Simulation summary

According to PBEsol, BaO3Ti [P4mm] (tetragonal perovskite, uniaxial tension along [111], other stresses relaxed) (remark: not checked against measurements; in r2SCAN the structure is unstable, or nearly so, even before it's strained; earlier instabilities weren't tested) has an engineering tensile strain at the peak stress of 12.5 %.
According to PBEsol, PtSi [Pnma] (MnP-type structure, axes b < a < c, in tension along [010], other stresses relaxed) (remark: not checked against measurements; in r2SCAN the structure is unstable, or nearly so, even before it's strained; earlier instabilities weren't tested) has an engineering tensile strain at the peak stress of 14.2 %.
At the optB88-vdW level, S2Sn [P-3m1] (1T, tension along [0001], other stresses relaxed) (remark: not checked against measurements) shows an engineering tensile strain at the peak stress of 13.4 %.
According to r2SCAN, FLi [Fm-3m] ([111] tensile deformation with full transverse and shear relaxation) (remark: not checked against measurements; in r2SCAN an instability sets in before the peak) has an engineering tensile strain at the peak stress of 47.5 %.
According to RPBE, BeO [P63mc] (wurtzite structure, in tension along [2-1-10], other stresses relaxed) (remark: not checked against measurements; in r2SCAN an instability sets in before the peak) has an engineering tensile strain at the peak stress of 25 %.
According to PBEsol, SZn [P6_3mc] (B4 structure, tensile axis ∥ [10-10], uniaxial stress state) (remark: not checked against measurements) has an engineering tensile strain at the peak stress of 16.9 %.
According to r2SCAN+rVV10, HfS2 [P-3m1] (1T, tension along [0001], other stresses relaxed) (remark: not checked against measurements) has an engineering tensile strain at the peak stress of 10 %.
According to r2SCAN, Si3Ti5 [P6_3/mcm] (structure type Mn5Si3, tensile axis ∥ [2-1-10], other σij = 0) (remark: not checked against measurements; run without spin, though a magnetic state lies lower at the highest stress) has an engineering tensile strain at the peak stress of 20 %.